Calculated properties

r2SCAN+rVV10 run on Ga3AlSbAs3 (#156) finished: rigidity modulus = 42 GPa, E = 105 GPa
r²SCAN run on Ni6PdSi (P4/mmm) finished: rigidity modulus = 79 GPa, E = 210 GPa
r2SCAN+rVV10 run on KCuHfTe3 (Cmcm) finished: rigidity modulus = 20 GPa, E = 49 GPa
r²SCAN run on Nd3BeAlS7 (#173) finished: rigidity modulus = 37 GPa, E = 92 GPa
r²SCAN run on CsC7Bi3 (#7) finished: rigidity modulus = 30 GPa, E = 74 GPa
r2SCAN+rVV10 run on Ca3Cd2O5 (#12) finished: rigidity modulus = 71 GPa, E = 180 GPa
r²SCAN run on Ca2PbZrO6 (#2) finished: rigidity modulus = 54 GPa, E = 142 GPa
r2SCAN+U run on Li2Mg9HfW4O24 (R3) finished: rigidity modulus = 85 GPa, E = 214 GPa
r2SCAN+rVV10 run on CsPd5SnTe2 (#123) finished: rigidity modulus = 21 GPa, E = 55 GPa
r2SCAN+rVV10 run on RbAl3SnAs4 (P3m1) finished: rigidity modulus = 29 GPa, E = 72 GPa
r2SCAN+rVV10 run on CeZnAsN (#129) finished: rigidity modulus = 46 GPa, E = 117 GPa
r²SCAN run on Er3Rh2Ge2Si (Cmcm) finished: rigidity modulus = 57 GPa, E = 147 GPa
r2SCAN+rVV10 run on La8SiTe7 (Fm-3m) finished: rigidity modulus = 30 GPa, E = 76 GPa
r²SCAN run on Co15Ni2Sn (#129) finished: rigidity modulus = 93 GPa, E = 242 GPa
r²SCAN run on Sc3GeS2 (#71) finished: rigidity modulus = 66 GPa, E = 160 GPa
r²SCAN run on Lu2Ir3Al9 (#63) finished: rigidity modulus = 90 GPa, E = 224 GPa
r²SCAN run on BaRhAl4 (Pmma) finished: rigidity modulus = 40 GPa, E = 97 GPa
r²SCAN run on TlBa2NbO6 (Fm-3m) finished: rigidity modulus = 66 GPa, E = 172 GPa
r2SCAN+D4 run on Y4As2Se3 (#164) finished: rigidity modulus = 21 GPa, E = 53 GPa
r²SCAN run on La4Ni3Au (#25) finished: rigidity modulus = 15 GPa, E = 42 GPa
r²SCAN run on TaNiAs2 (P63/mmc) finished: rigidity modulus = 90 GPa, E = 227 GPa
r²SCAN run on CrB-type ScSi (Cmcm) finished: rigidity modulus = 76 GPa, E = 184 GPa
r2SCAN+rVV10 run on Zn4Sb5I (I-4) finished: rigidity modulus = 22 GPa, E = 57 GPa
r²SCAN run on YWSbO6 (#13) finished: rigidity modulus = 18 GPa, E = 49 GPa
r²SCAN run on ScIr7 (#225) finished: rigidity modulus = 201 GPa, E = 499 GPa
r2SCAN+rVV10 run on HfF4 (#160) finished: rigidity modulus = 44 GPa, E = 116 GPa
r2SCAN+rVV10 run on CuHgZnAlTe4 (#7) finished: rigidity modulus = 22 GPa, E = 58 GPa
r²SCAN run on LiCuO2 (#62) finished: rigidity modulus = 44 GPa, E = 111 GPa
r²SCAN run on defect chalcopyrite HgGa2S4 finished: rigidity modulus = 23 GPa, E = 59 GPa
r²SCAN run on Na2LiAl2(PO4)3 (#142) finished: rigidity modulus = 86 GPa, E = 213 GPa
r²SCAN run on Sc3BiN (Cmcm) finished: rigidity modulus = 51 GPa, E = 128 GPa
r²SCAN run on Na4B3C21 (#38) finished: rigidity modulus = 88 GPa, E = 216 GPa